Computed values

With r2SCAN+rVV10, we obtain for BaSr3Cu2 (C2/m) (remark: metallic, and in good metals electrons carry most of the heat) a B/G ratio of 1.55, a longitudinal elastic wave velocity (vl) of 2.76 km/s, a shear-wave speed cs of 1.63 km/s, a mean acoustic wave velocity of 1.80 km/s, a characteristic Debye temperature Θ of 158 K and a minimum lattice contribution to the thermal conductivity of 0.29 W/m·K.

Calculations on ScTiGa₂ (P4/mmm, No. 123) with DFT-r2SCAN (remark: metallic, and in good metals electrons carry most of the heat) yield a B/G ratio of 1.69, a longitudinal elastic wave velocity (vl) of 5.65 km/s, a shear-wave speed cs of 3.25 km/s, a mean acoustic wave velocity of 3.61 km/s, a characteristic Debye temperature Θ of 419 K and a minimum lattice contribution to the thermal conductivity of 1.0 W/m·K.

With DFT-r2SCAN, we obtain for La₃Si₅ (P6̄2c, No. 190) (remark: metallic, and in good metals electrons carry most of the heat) a B/G ratio of 1.40, a longitudinal elastic wave velocity (vl) of 5.53 km/s, a shear-wave speed cs of 3.34 km/s, a mean acoustic wave velocity of 3.70 km/s, a characteristic Debye temperature Θ of 384 K and a minimum lattice contribution to the thermal conductivity of 0.83 W/m·K.

Calculations on Ca₃Ag₂Sn₃ (Cmcm, No. 63) with DFT-r2SCAN (remark: metallic, and in good metals electrons carry most of the heat) yield a B/G ratio of 1.77, a longitudinal elastic wave velocity (vl) of 4.05 km/s, a shear-wave speed cs of 2.30 km/s, a mean acoustic wave velocity of 2.56 km/s, a characteristic Debye temperature Θ of 256 K and a minimum lattice contribution to the thermal conductivity of 0.55 W/m·K.

With DFT-r2SCAN, we obtain for Ta₅B₂As (I4/mcm, No. 140) (remark: metallic, and in good metals electrons carry most of the heat) a B/G ratio of 1.52, a longitudinal elastic wave velocity (vl) of 5.69 km/s, a shear-wave speed cs of 3.37 km/s, a mean acoustic wave velocity of 3.74 km/s, a characteristic Debye temperature Θ of 461 K and a minimum lattice contribution to the thermal conductivity of 1.2 W/m·K.

Calculations on Ag₂ZnPdF₆ (P2₁/c, No. 14) with DFT-r2SCAN yield a B/G ratio of 4.02, a longitudinal elastic wave velocity (vl) of 3.81 km/s, a shear-wave speed cs of 1.65 km/s, a mean acoustic wave velocity of 1.86 km/s, a characteristic Debye temperature Θ of 233 K and a minimum lattice contribution to the thermal conductivity of 0.70 W/m·K.

With r2SCAN+rVV10, we obtain for Ba₆BiSb₂P (P2₁/c, No. 14) a B/G ratio of 2.81, a longitudinal elastic wave velocity (vl) of 2.79 km/s, a shear-wave speed cs of 1.37 km/s, a mean acoustic wave velocity of 1.54 km/s, a characteristic Debye temperature Θ of 128 K and a minimum lattice contribution to the thermal conductivity of 0.24 W/m·K.

Calculations on Sr₃B₂N₄ (Pm3̄m, No. 221) with DFT-r2SCAN yield a B/G ratio of 2.06, a longitudinal elastic wave velocity (vl) of 5.78 km/s, a shear-wave speed cs of 3.14 km/s, a mean acoustic wave velocity of 3.50 km/s, a characteristic Debye temperature Θ of 410 K and a minimum lattice contribution to the thermal conductivity of 1.0 W/m·K.